Calculated properties

1. ScAgZn2 in Fm-3m: PET-OMat-S (machine-learned potential) formation energy -0.29 eV/atom
2. Ba5SrZrO8 in Immm: HSE06 formation energy -2.88 eV/atom
3. CaRhP in I41md: HSE06 (remark: doubtful: it includes the strain energy of another functional's geometry) formation energy -1.12 eV/atom
4. rhombohedral chromium trichloride: r2SCAN+rVV10 formation energy -1.56 eV/atom; vs experimental value: CrCl3 (phase not stated): formation enthalpy -556.5 kJ/mol (298 K)
5. SnHg3S4 in I-42m: LDA formation energy -0.32 eV/atom
6. Zn3Ta2O8 in C2/c: LDA (remark: doubtful: it includes the strain energy of another functional's geometry) formation energy -2.58 eV/atom
7. Pb2SeTe in C2/m: r2SCAN formation energy -0.58 eV/atom
8. Rb2PdCl3I in Amm2: PET-MAD-S 1.6+D3(BJ) (machine-learned potential) formation energy -1.59 eV/atom
9. NiI3 in R-3, nanosheet, thickness 1 layer: HSE06+D3(BJ) (remark: doubtful: it includes the strain energy of another functional's geometry) formation energy -0.52 eV/atom
10. Rb4K2AsP in C2/m: WC (remark: doubtful: it includes the strain energy of another functional's geometry) formation energy -0.36 eV/atom
11. TiPd4Ni3Ge4 in P-42m: MACE-MPA-0 (machine-learned potential) formation energy -0.41 eV/atom
12. Ti2Pd3 in Cmcm: PBEsol formation energy -0.62 eV/atom
13. Tl2CSe3 in C2/c: LDA (remark: doubtful: it includes the strain energy of another functional's geometry) formation energy 0.19 eV/atom
14. sillimanite (Al2SiO5): WC (remark: doubtful: it includes the strain energy of another functional's geometry) formation energy -2.96 eV/atom; vs experimental value: formation enthalpy -2586.1 kJ/mol, or -3.3504 eV/atom (sillimanite, 298 K, assessed for consistency with phase equilibria)
15. monoclinic Pt3Si: r2SCAN+SOC (remark: doubtful: it includes the strain energy of another functional's geometry) formation energy -0.49 eV/atom; vs experimental value: Pt3Si (phase not stated): formation enthalpy -210.9 kJ/mol
16. Sc2Pt4SiGe in Amm2: MS1 formation energy -1.14 eV/atom
17. InAl2Ga3PAs5 in Cm: WC formation energy -0.36 eV/atom
18. V5Cr3 in P4/mmm: SevenNet-l3i5 (machine-learned potential) formation energy -0.13 eV/atom
19. PbSn3SeS3 in Cm: SOGGA (remark: doubtful: it includes the strain energy of another functional's geometry) formation energy -0.48 eV/atom
20. Cd2Hg2STe3 in R3m: SCAN+rVV10 (remark: doubtful: it includes the strain energy of another functional's geometry) formation energy -0.28 eV/atom
21. HfTe3 (hafnium tritelluride) in P21/m: BEEF-vdW formation energy -0.58 eV/atom
22. ZnAlAsSe in R3m: LAK (remark: doubtful: it includes the strain energy of another functional's geometry) formation energy -0.74 eV/atom
23. TaWSe4 in Pmma: r2SCAN (remark: doubtful: it includes the strain energy of another functional's geometry) formation energy -0.75 eV/atom
24. RbCdInCl6 in P312: HSE06 formation energy -1.48 eV/atom